At the HISS+SOC level, Ti₄TaMo₃C₆ (#1) (remark: doubtful: it includes the strain energy of another functional's geometry) shows a ΔE_mix vs. C2/m Ti₂Ta₂C₃ and C2/m Ti₂Mo₂C₃ of -0.283 meV per atom.